Simulation summary

According to DFT (LDA), the Mg4Au5Al(101) surface (P4/mmm, tetragonal) (12.7 Å film) (remark: doubtful: it includes the strain energy of another functional's geometry) has a surface energy of 1.63 J/m2.

At the DFT-r2SCAN level, the Ca2Zn2SiGe(11-20) surface (P-6m2, hexagonal) (4.2 Å film) shows a surface energy of 1.08 J/m2.

At the DFT (LDA) level, the Y4PtZn2Al(11-20) surface (R-3m, rhombohedral) (9.9 Å film) (remark: doubtful: it includes the strain energy of another functional's geometry) shows a surface energy of 1.40 J/m2.

According to r2SCAN+SOC, the (11-20) surface of PdSn (P63/mmc) (8.1 Å film) (remark: doubtful: it includes the strain energy of another functional's geometry) has a surface energy of 1.10 J/m2.

According to BEEF-vdW, the YNbSi(001) surface (I4/mmm, tetragonal) (15.5 Å film) (remark: doubtful: it includes the strain energy of another functional's geometry) has a surface energy of 0.92 J/m2.

According to SCAN+rVV10, the WAlO4(010) surface (Cmmm, orthorhombic) (13.3 Å film) (remark: doubtful: it includes the strain energy of another functional's geometry) has a surface energy of 1.20 J/m2.

According to PET-OMat-S (machine-learned potential), the Mg2YGa4(100) surface (C2/c, monoclinic) (8.1 Å film) has a surface energy of 0.87 J/m2.

At the DFT (LDA) level, the MnCoCdSi(110) surface (P4mm, tetragonal) (3.9 Å film) (remark: doubtful: it includes the strain energy of another functional's geometry) shows a surface energy of 1.94 J/m2.